First-principles data

With transition-state theory on optB88-vdW//r²SCAN+rVV10, we obtain for the reaction N-H* + MoO2Cl2 → N-MoO2Cl* + HCl at a full inhibitor layer of pivalic acid (bound by tBuCOOH + NH2* → C5H9O2* + NH3; 3.4 per nm²) on a-Si3N4 with an areal density of 4.3 per nm² for NH2 and 4.3 per nm² for NH (surface cell area 1.16 nm², p = 10 Pa) (remark: not checked against measurements; from a constrained structure, not a true saddle; its edge-sharing tetrahedra may be unusually reactive; one patch of a glass that a learned potential made; the slab has a lower form; with estimated vibrations) a log10 of the first-order rate constant for reaction of the adsorbed species, in s⁻¹, at 400 °C of -13.7.
With r²SCAN-D4/SMD//B3LYP-D4 with no outer waters, we obtain for the formation of [Co(NH3)5(H2O)]²⁺ from [Co(NH3)4(H2O)2]²⁺ and NH3 in aqueous solution with release of H2O (remark: the same calculation in ωB97M-V/SMD missed its lab check; the method's mean absolute error on like measurements is 8.8 log units) a decadic logarithm of the complexation constant at 25 °C of 3.0.
With r²SCAN on r²SCAN+rVV10 geometries, we obtain for a Si atom (in Cl2Si; bonded to 2 Cl, and to O and Si of the surface) of reacted SiCl2 (inserted into a surface Si-O bond) on am-SiO2 with a surface OH concentration of 4.1 per nm² (adsorbate coverage of 0.69 per nm²) (remark: one small patch, and a learned potential made the glass; the surface is metastable, as it has a lower form; other products may be lower) a ground-state Bader charge of Si of 2.11 e, a Bader charge on core-ionised Si, counting the hole's positive charge of 1.66 e and a core-hole-induced increase in the adsorbate's Bader electron count (overestimates CT) of 0.77.
With HSE06, we obtain for an interstitial phosphorus atom (P_i) in sapphire (Al2O3) (chemical potentials referenced to the elemental phases) (remark: a lower state may be missing; not converged with the cell's size; an unsure finite-size correction; not checked against measurements) a formation energy at the VBM for charge state +5 of -8.51 eV.
With PBEsol ΔSCF on r²SCAN+rVV10 geometries, we obtain for a Mg atom (bonded to 6 C, and to 2 O of the surface) of intact adsorbed MgCp2 on am-InGaZnO4 with a surface OH concentration of 6.9 per nm² (adsorbate coverage of 0.86 per nm²) (remark: its lab check passed, but had no case like this; one small patch, and a learned potential made the glass; the surface is metastable, as it has a lower form; partly dissociated, with a bond stretched by over 18%; its calibration, in a metal, may not carry over; a bond of the surface opens) a Mg 2p3/2 binding energy (referenced to the vacuum level of the adsorbate-free surface, calibrated to one measured line) of 55.07 eV.
With r²SCAN+rVV10, we obtain for perovskite (SrTiO3)_4 containing 3 substitutional Ba at Sr positions (lowest arrangement found, (001) film at +1% biaxial strain, space group Pmm2) (remark: not checked against measurements; for one orientation of the dopants) an average bond length dav of Ba of 2.825 Å, a shortest Ba–ligand distance of 2.754 Å, an effective number of nearest neighbors around Ba of 11.9, a maximum displacement of barium atoms from their ideal sites of 0.10 Å, an average bond length dav of Sr of 2.782 Å and a shortest Sr–ligand distance of 2.662 Å.
Calculations on the reaction TaCp(CO)4(g) + 9/2 [Al(CH3)2Cl]2(g) + 5 H2(g) → Al3Ta(s) + 6 Al(CH3)3(g) + CpH(g) + 4 CO(g) + 9 HCl(g) with r²SCAN+rVV10//rev-vdW-DF2 (remark: this method missed its lab check, putting depositions too far uphill) yield a ΔE_rxn (electronic) of 20.28 eV, a Gibbs free energy of reaction at 200 °C and 1 bar partial pressure of each gas of 12.58 eV, a Gibbs free energy of reaction at 300 °C and 1 bar partial pressure of each gas of 11.07 eV and a Gibbs free energy of reaction at 400 °C and 1 bar partial pressure of each gas of 9.60 eV.
Calculations on HfCl4 adsorbed on a full inhibitor layer of 1,2,4-triazole (bound by triazole → C2H3N3*; 2.7 per nm²), less one molecule per cell, on bare (110) face of tungsten (1.48 nm² supercell) with transition-state theory on r²SCAN+rVV10 (remark: not checked against measurements; with estimated vibrations) yield an activation energy for molecular desorption from the Arrhenius equation at 250 °C of 3.33 eV, a log10(A_des / s⁻¹) for molecular desorption at 250 °C of 18.3, a 150 °C rate constant for desorption as the intact molecule, as log10(k/s⁻¹) of -21.3, a 250 °C rate constant for desorption as the intact molecule, as log10(k/s⁻¹) of -13.7 and a 350 °C rate constant for desorption as the intact molecule, as log10(k/s⁻¹) of -8.6.
With harmonic transition-state theory on RPBE//rev-vdW-DF2, we obtain for the reaction SiBr2I2* → SiBrI2* + Br* on Si-terminated C49-TiSi2(021) (axes a < c < b) (remark: the path may rise further; only an estimate, as no saddle converged; the reactant is unbound in this method, so this means little) a base-10 logarithm of the forward reaction rate constant in s⁻¹ at 200 °C of 10.5, a base-10 logarithm of the forward reaction rate constant in s⁻¹ at 300 °C of 10.9 and a base-10 logarithm of the forward reaction rate constant in s⁻¹ at 400 °C of 11.2.
With r2SCAN, we obtain for Ga (No. 63) (remark: not checked against measurements; the lattice has imaginary phonons at 295 K in one or more functionals) a square of the intraband plasma energy along the a axis of 93.2 eV², a b-axis Drude plasma energy squared of 102 eV² and a (ħω_p,c)² of 147 eV².
With rev-vdW-DF2, we obtain for SiMe3(OMe) adsorbed on bare cubic TaN(100), distorted (coverage 0.65 per nm², intact) (remark: the same calculation in r2SCAN+rVV10 missed its lab check; the thin slab distorts; the surface is metastable, as it has a lower form; at best metastable, as a reacted form is lower in r2SCAN+rVV10) an E_ads (negative for stable adsorption) of -1.00 eV.
Calculations on a silicon atom occupying a phosphorus lattice site (SiP) in cubic BP (growth conditions chosen to minimise the dopant's formation energy, chemical potentials of 0 eV (Si) and -0.7 eV (P) referenced to the elements) with r²SCAN with HSE06 band edges (remark: not checked against measurements) yield a formation energy at the VBM for charge state 0 of 1.54 eV, a formation energy at the VBM for charge state -1 of 1.75 eV and a formation energy ΔEf with the Fermi level at the center of the bandgap of 0.77 eV.
Calculations on an O vacancy (charge +1; the missing O was bonded to 3 Ga; nearest metals Ga at 1.9 Å, Ga at 2.3 Å, Ga at 2.5 Å, Ga at 2.7 Å and Ga at 2.9 Å) in amorphous Ga2O3 with r2SCAN (remark: not checked against measurements; a learned potential made the glass; the structure isn't a minimum in HSE06; this form is never the stable one in HSE06) yield a standard deviation σ of the entire In, Ga and H hyperfine pattern in ESR of 114.7 mT, a standard deviation of the full EPR spectrum due to In, Ga and H hyperfine splittings excluding the largest-contributing nucleus of 7.2 mT and a spin delocalization (participation ratio, fraction of the ~180-atom cell) of 0.026.
With r²SCAN+rVV10, we obtain for the reaction 2 CH3S* → (CH3S)2 at a full inhibitor layer of methanethiol (bound by MeSH → CH3S* + ½ H2; 6.1 per nm²) on bare (111) face of copper (1.48 nm² supercell) a S-S separation at the saddle point (bond formed in the reaction) of 2.24 Å and a minimum possible magnitude of the transition state's imaginary frequency of 180 cm-1.
Calculations on gaseous AgCp with PBE0-D3(BJ) yield a dipole moment of 3.79 D, an E(HOMO) of -5.67 eV, a calculated HOMO/LUMO gap, ΔEH-L of 3.11 eV, a zero-point vibrational energy (ZPVE) of 215.2 kJ mol⁻¹, a S⦵(298 K) of 333 J/(mol K) and a strongest infrared absorption peak, harmonic wavenumber of 747 cm-1.
With RPBE//rev-vdW-DF2, we obtain for surface-bound SiH3 on the Si-terminated (112) plane of tetragonal-phase WSi2 (surface cell area 1.24 nm²) (remark: not checked against measurements) an average formation energy per adsorbate with respect to SiH4 and H2 gases, 2.4 adsorbates/nm² of -0.50 eV, an average formation energy per adsorbate with respect to SiH4 and H2 gases, 3.2 adsorbates/nm² of -0.48 eV, an average formation energy per adsorbate with respect to SiH4 and H2 gases, 4.0 adsorbates/nm² of -0.41 eV, an average formation energy per adsorbate with respect to SiH4 and H2 gases, 4.8 adsorbates/nm² of -0.35 eV, an average formation energy per adsorbate with respect to SiH4 and H2 gases, 5.6 adsorbates/nm² of -0.18 eV and an average formation energy per adsorbate with respect to SiH4 and H2 gases, 6.4 adsorbates/nm² of -0.05 eV.